PBEsol predicts that Mg2SnGeO6 (space group R3) has a longitudinal wave velocity of the polycrystalline aggregate of 7.255 km s⁻¹, a transverse sound velocity vt of the polycrystalline aggregate of 4.072 km s⁻¹ and a θD^el of 615.6 K. r2SCAN predicts that Y2AlSi2 (space group Immm) (-1% equibiaxial strain in (001)) (remark: without LO-TO splitting) has a maximum zone-center phonon frequency (no LO-TO splitting) of 379 1/cm. r2SCAN gives Cu2GaBTeSe3 (space group P1) an electron band mass of 0.14 m_e. PET-MAD-S 1.6 (machine-learned potential) predicts that ZnGa2SnAs4 (space group I-42m) has a ΔEf of -0.35 eV per atom.